- gas-phase abstraction step [Cu(dmap)2] + OH → [Cu(CH3N(CH2)CH2CH(CH3)O)(dmap)] + H2O, dmap: 1-dimethylamino-2-propoxide: ωB97X-D3(BJ) Hirshfeld partial charge on the Cu atom of the first product 0.50 e, O-H bond length in the second product (bond formed by the reaction) 0.96 angstrom, Mayer bond order of the second product's new oxygen–hydrogen bond 1.00, q_Hirshfeld(O) in product 2 -0.33 e